Simulation summary

Task: estimate the RPA@PBEsol result for Co2PdCuO (P4/mmm, No. 123) (remark: doubtful: it includes the strain energy of another functional's geometry).
Answer: formation energy referenced to the Pm-3m phases of Pd3CuO and Co3CuO -9.729 meV/atom

Q: What does r2SCAN give for Co5PdCu2O2 (I4/mmm, No. 139) (remark: doubtful: the cell and its end members may not have kept one structure)?
A: The formation energy referenced to the Pm-3m phases of Pd3CuO and Co3CuO is -48.54 meV/atom.